Ba₃TeS₂ in P3̄m1, (101̄0) face, terminated by Ba (out of BaS) over S (out of BaS) and BaTe, from the bulk band edges by r2SCAN+rVV10 → conduction band minimum below the vacuum level 0.66 eV
Ag₂CuAsS₄ in I4̄, (110) face, terminated by S over AgAs, from the bulk band edges by r²SCAN → conduction band minimum below the vacuum level 5.43 eV
TlTmTe₂ in R3̄m, (011̄2) face, terminated by Te over TlTm, from the bulk band edges by r2SCAN+rVV10 (remark: 4f levels left out) → conduction band minimum below the vacuum level 4.05 eV
baddeleyite titanium dioxide, (100) face, terminated by O over Ti, from the bulk band edges by r²SCAN → conduction band minimum below the vacuum level 5.29 eV [experimental value: TiO2 (phase not stated): electron affinity 4.2 eV (approximate, solar cell photoanode)]
olivine-type Mg₂SiSe₄, (121) face, terminated by Se over 2 Se, from the bulk band edges by r²SCAN → conduction band minimum below the vacuum level 3.74 eV
CsMnF₄ in P4/n, (110) face, terminated by F over F and CsMn, from the bulk band edges by r2SCAN+U → conduction band minimum below the vacuum level 4.40 eV
LaYS3 in P21/m, (001) surface, ending in La over S, from the bulk band edges by HSE06 → conduction band minimum below the vacuum level 3.59 eV
La₂NiO₃F₂ in Cccm, (110) face, terminated by half a layer of Ni over F, from the bulk band edges by r2SCAN+U → conduction band minimum below the vacuum level 1.38 eV
zinc silicate phase III, (011) face, terminated by O over Zn, O and ZnO, from the bulk band edges by r²SCAN → conduction band minimum below the vacuum level 4.14 eV
CuSeO₃ (copper selenite) in P1̄, (011̄) face, terminated by Se (out of SeO) over O, half a layer of Cu, O (out of SeO) and O, from the bulk band edges by r²SCAN → conduction band minimum below the vacuum level 5.17 eV
RbMg(CO3)F in P-62m, (11-20) surface, ending in MgF over Mg2OF2, from the bulk band edges by r²SCAN → conduction band minimum below the vacuum level 0.43 eV
RbBaMnO₄ in Pnma, (101) face, terminated by 2 O over Rb, from the bulk band edges by r2SCAN+U → conduction band minimum below the vacuum level 2.35 eV
InAl₄Sb₅ in Imm2, (110) face, terminated by half a layer of In over Sb, from the bulk band edges by HSE06 → conduction band minimum below the vacuum level 3.36 eV
Mg₃ZnO₄ in Cm, (101̄) face, terminated by MgZnO₂ over Mg₂O₂, from the bulk band edges by HSE06 → conduction band minimum below the vacuum level 2.67 eV
CuMnInTe₃ in Cm, (010) face, terminated by CuMnInTe₃ over CuMnInTe₃, from the bulk band edges by r2SCAN+rVV10 → conduction band minimum below the vacuum level 4.06 eV
Ba2La2ZnW2O12 in R-3, (01-12) surface, ending in O over La, from the bulk band edges by HSE06 → conduction band minimum below the vacuum level 1.35 eV
Sr₂LaTa₃O₁₁ in Immm, (001) face, terminated by Sr over 2 O, from the bulk band edges by r²SCAN → conduction band minimum below the vacuum level 3.14 eV
C₁₀H₈N₁₄Zn in P1̄, (001) face, terminated by H over N, from the bulk band edges by r2SCAN+rVV10 → conduction band minimum below the vacuum level 2.66 eV
Ca₂MgMoO₆ in P2₁/c, (101̄) face, terminated by O over O, from the bulk band edges by r²SCAN → conduction band minimum below the vacuum level 4.18 eV
calcite-type aluminum orthoborate, (011̄2) face, terminated by half a layer of BO over O, from the bulk band edges by r²SCAN → conduction band minimum below the vacuum level 2.01 eV
Ba₃MgPtO₆ in R3̄c, (112̄0) face, terminated by 2 Ba over 2 O, from the bulk band edges by r²SCAN → conduction band minimum below the vacuum level -0.21 eV
Ge₇Si₂₅ in P1, (110) face, terminated by Ge₄Si₄ over GeSi₇, from the bulk band edges by HSE06 → conduction band minimum below the vacuum level 3.95 eV
Na₂Ba₂B₁₀O₁₇(OH)₂ in C2, (201) face, terminated by half a layer of Na₂O₂ over B, from the bulk band edges by r²SCAN → conduction band minimum below the vacuum level 0.84 eV
Sr4Hf3SnO12 in P-1, (001) surface, ending in 2 O over HfSn, from the bulk band edges by r²SCAN → conduction band minimum below the vacuum level 1.15 eV
Mg2Si in Fm-3m, (331) surface, ending in Mg over Si, from the bulk band edges by r²SCAN → conduction band minimum below the vacuum level 3.35 eV
Na₄P₄O₈N₄H₄·2H₂O in C2/c, (100) face, terminated by half a layer of Na₂H₂ over O, from the bulk band edges by HSE06 → conduction band minimum below the vacuum level -0.89 eV
SrCaCu(PO4)2 in P-1, (01-1) surface, ending in O over O and CuO2, from the bulk band edges by HSE06 → conduction band minimum below the vacuum level 3.29 eV
MgNb2O4 in Pbcm, (011) surface, ending in Nb over 2 O, from the bulk band edges by HSE06 → conduction band minimum below the vacuum level 1.57 eV
MgHgSn2As4 in I-4, (110) surface, ending in MgSnAs2 over HgSnAs2, from the bulk band edges by HSE06 → conduction band minimum below the vacuum level 4.69 eV
Na₂TiCl₄ in Pbam, (010) face, terminated by Na over Cl, from the bulk band edges by HSE06 → conduction band minimum below the vacuum level 1.94 eV
CaNiCoF6 in P42nm, (001) surface, ending in 2 F over Co, from the bulk band edges by r2SCAN+U → conduction band minimum below the vacuum level 2.33 eV
Ca₃AsBr₃ in Pm3̄m, (100) face, terminated by Ca₂AsBr over CaBr₂, from the bulk band edges by r2SCAN+rVV10 → conduction band minimum below the vacuum level 2.37 eV